We ran DFT (PBEsol) on the solute Fe on the (111) surface of platinum (Fm-3m, no. 225) (vicinal (332) face without reconstruction, 12.8 Å terraces separated by close-packed B ledges (triangular microfacets), one ledge-attached Fe adatom per 8.3 Å of ledge) and found that its local magnetic moment on Fe is 3.3 Bohr magnetons. When Fe migration by the vacancy mechanism in Mo3Si (Pm-3n) (on Mo's site, paired with a vacancy of Mo) is calculated with RPBE on r²SCAN geometries, the μ(Fe) in the lowest-energy state is 1.61 Bohr magnetons. We ran RPBE on r²SCAN geometries on Fe migration by the vacancy mechanism in VN (P-6m2) (on V's site, paired with a vacancy of V) and found that its μ(Fe) in the lowest-energy state is 2.36 Bohr magnetons. When interstitial iron diffusion in titanium (P63/mmc, no. 194) is calculated with DFT (r2SCAN), the μ(Fe) in the lowest-energy state is 0 Bohr magnetons, the defect relaxation volume in the ground state is 12.3 Å³ and the nearest iron-titanium separation in the lowest-energy state is 2.05 Å. We ran optB86b-vdW on r²SCAN geometries on iron diffusion by exchange with a vacancy in osmium (P63/mmc, no. 194) (Os-site substitutional–vacancy pair, vacancy also on the Os site) and found that its m_Fe at the TS is 1.18 Bohr magnetons. When interstitial iron diffusion in tantalum(III) nitride (P-6m2, no. 187) is calculated with optB86b-vdW on r²SCAN geometries, the m_Fe at the TS is 0.44 Bohr magnetons. We ran PBEsol on r²SCAN geometries on an interstitial iron atom (Fe_i) in molybdenum monophosphide (P-6m2, no. 187) and found that its local magnetic moment on Fe is 0 Bohr magnetons. We ran RPBE on r²SCAN geometries on interstitial iron diffusion in molybdenum hemicarbide (Pbcn, no. 60) (axes a < c < b) and found that its μ(Fe) in the lowest-energy state is 1.06 Bohr magnetons.